Computed values

formula & space group & system & functional & remark & result \\
\hline
HCOOH* → HCOO* + H* on acac-precovered Rh(211) (1.7 acac/nm²) & - & 1.78 nm² cell, acac: acetylacetonate & r²SCAN+rVV10//rev-vdW-DF2 & the same calculation in rev-vdW-DF2 missed its lab check on clean surfaces' barriers; the slab's lower magnetic state isn't used & activation energy from the adsorbed reactant 0.31 eV; E$_{TS}$ − E(separately adsorbed products) 1.32 eV \\
Ga-doped polar orthorhombic ZrO$_{2}$ (Pca2₁) with Ga on 6.25% of cation sites and charge-compensating vacancies on 1.56% of O sites & - & 0% biaxial strain relative to the polar phase's (001) plane, lowest-energy orientation for this phase, one Zr$_{30}$Ga$_{2}$O$_{63}$ SQS cell & r²SCAN+rVV10 & not checked against measurements & minimum pseudocubic lattice parameter 5.051 Å; middle pseudocubic lattice parameter 5.078 Å; pseudocubic long-axis length 5.261 Å \\
P_Si–H complex near the interface between SiO$_{2}$ and the polar faces of 4H-SiC & - & 0.8 Å inside 4H-SiC from interface 1, SiO$_{2}$/4H-SiC on the (0001) Si face & HSE06 & one site in one model; shallow levels aren't counted; its depth differs with its charge & q(E$_{F}$ = E$_{VBM}$), 4H-SiC 2 e; equilibrium defect charge with E$_{F}$ aligned to the bottom of the conduction band of 4H-SiC 0.00 e \\
Ti at the Σ11 (332)[1-10] symmetric tilt grain boundary in fcc Al & - & one solute atom per 1.12 nm² & RPBE & the same calculation in r2SCAN missed its lab check; may depend on the cell's size & segregation energy at the most stable site, relative to a substitutional site in bulk Al (negative = favorable segregation) -0.05 eV \\
Ge+Sn co-substituted ZrO$_{2}$ with the tetragonal P42/nmc structure (cation-site fractions: 6.25% Ge, 6.25% Sn) & - & zero stress, one Zr$_{28}$Ge$_{2}$Sn$_{2}$O$_{64}$ special quasirandom structure (SQS) & PBEsol & the same calculation in r2SCAN+rVV10 missed its lab check; the cell is held, and may deform if free; functionals disagree widely & mean static k value at fixed strain 45.6; smallest principal value of ε$_{r}$^S (static) 19.3; intermediate principal low-frequency dielectric constant at constant strain, ionic plus electronic 58.2; largest principal static relative permittivity ε^S 59.5 \\
initially bare, fully dehydroxylated (siloxane-bridged) α-quartz SiO$_{2}$(0001) after loss of 0.7 O/nm² and uptake of 2 Cl per O lost & - & reaction O(surface) + 2 HCl(g) → 2 Cl(surface) + H2O(g), cell area 1.44 nm² & RPBE//r²SCAN+rVV10 & not checked against measurements; a rebuilt layer, which a real surface needn't reach & ΔE$_{r}$ averaged over coverage from 0 to this value -0.65 eV \\
splitting of surface-bound SiH$_{3}$Cl into adsorbed SiH$_{3}$ and one chlorine adatom on the silicon-terminated (10-12) face of TaSi$_{2}$ precovered with 7.9 bromine atoms per square nanometer & - & A = 1.53 nm² & harmonic transition-state theory on r²SCAN+rVV10//rev-vdW-DF2 & the same calculation in rev-vdW-DF2 missed its lab check on clean surfaces' barriers; the layer has a lower arrangement that the search missed; the surface itself rearranges; the layer rearranges into a higher form than its reference, and a lower one may exist; may include a further rebuilding of the surface & log10 of the reactive uptake coefficient at 300 °C, excluding site blocking by the layer -20.3 \\
Al(CH$_{3}$)Cl/NiAl(100) (Al-terminated) & - & - & rev-vdW-DF2 & this method missed its lab check & formation energy relative to Al(s), CH$_{4}$(g), HCl(g) and H$_{2}$(g) -2.04 eV \\
β-Ga2O3 & C2/m & Li on Ga's site next to S on O's site, charge +1, spin 1/2, on the Ga site with 4 O at a mean 1.84 Å and the O site with 3 Ga at a mean 1.91 Å, about C1 symmetry, nucleus: O with 3 Ga at 1.84 to 1.97 Å, 2.78 Å from the atom with the most spin & r²SCAN on HSE06 geometries & this charge is never the stable one & electric quadrupole interaction constant eQV_zz/h of O-17 3.92 MHz; N↑ − N↓ in the atom's Voronoi cell 0.089 electrons \\
cubic yttrium oxide & Ia-3, #206 & Cu-for-Y substitution (Cu$_{\mathrm{Y}}$), charge +2, spin 1, on the Y site with 6 O at a mean 2.28 Å, about C1 symmetry, nucleus: Y with 6 O at 2.18 to 2.36 Å, 2.27 Å from the atom with the most spin & r²SCAN on HSE06 geometries & a lower, rearranged state exists & N↑ − N↓ in the atom's Voronoi cell -0.014 electrons \\
wurtzite gallium nitride & P6$_{3}$mc, #186 & Mo interstitial (Mo$_{\mathrm{i}}$), charge +2, spin 1, about Cs symmetry, nucleus: Ga with 4 N at 1.94 to 1.96 Å, 3.68 Å from the atom with the most spin, mean of 2 alike & HSE06 & the isotropic part lacks core polarization & A$_{iso}$(⁶⁹Ga) 28.9 MHz; dipolar hyperfine coupling T(⁶⁹Ga) (A∥ = A$_{iso}$ + 2T) 1.73 MHz \\
bare non-crystalline Al$_{2}$O$_{3}$ & - & C atom (in C2H3O2; bonded to 2 O and C) of reacted acetic acid (split into C2H3O2 (on Al) and H (on O)), adsorbate coverage of 0.90 per nm² & r²SCAN ΔSCF on r²SCAN+rVV10 geometries & not checked against measurements; one small patch, and a learned potential made the glass; other products may be lower; less sure, as electrons probably drifted into a level that the hole pulls down & C 1s binding energy shift relative to C bonded to 2 O and C in gas-phase AcOH -0.69 eV; relaxation contribution to the C 1s chemical shift, referenced to carbon bonded to 2 O and one C in the free AcOH molecule -1.17 eV \\
gaseous Y(NMe2)3 & - & name: tris(dimethylamido)yttrium & ωB97X-D3(BJ) & - & vibrational zero-point energy 6.640 eV \\
amorphous In-Zn-O with In:Zn = 2:1 & - & O atom (bonded to 2 In and 2 Zn; 2.97 Å from the defect) at interstitial H (charge -1; as H on metal; nearest metals Zn at 1.6 Å, Zn at 1.7 Å, In at 2.9 Å, In at 3.3 Å and Zn at 3.6 Å) & r2SCAN & not checked against measurements; a learned potential made the glass; usually not the lowest form at this charge; includes a lasting rearrangement of the glass; without the cell's charged background, about 0.2 eV higher per unit of positive charge; with the core hole its sign may differ & O 1s BE shift (initial state only) vs. mean O BE of the defect-free film 0.18 eV; initial-state ΔBE(O 1s) vs. the same atom without the defect 0.38 eV \\
(001) facet of SnF$_{4}$ & - & reaction Sn* + 4 F* + 3 HCOOH(g) → Sn vacancy + SnF(HCOO)3(g) + 3 HF(g) at a top Sn atom (originally bonded to 6 F), cell area 1.65 nm² & rev-vdW-DF2//r²SCAN+rVV10 & r2SCAN+rVV10 missed its lab check on which materials etch & overall reaction energy, normalized per atom removed 2.82 eV \\
an extra Rh atom in amorphous Y2Si2O7 & - & charge 0, mean over cells' lowest sites & HSE06 on r²SCAN geometries & not checked against measurements; a learned potential made the glass & E$_{sol}$ (ref. free Rh atom) -1.58 eV \\